Cl14 Cs1 Pu1 (C2) by r2SCAN+rVV10 -> volume per atom 30.2 Å^3/atom
ordered NiI0.5Br1.5 (P-3m1) by r2SCAN+U+rVV10 -> volume per atom 25.4 Å^3/atom
Al3 Cu1 Ge2 Y3 (P-62m) by DFT-r2SCAN -> volume per atom 19.6 Å^3/atom
In2 Na2 Se6 Sn1 (C2/m) by r2SCAN+rVV10 -> volume per atom 25.4 Å^3/atom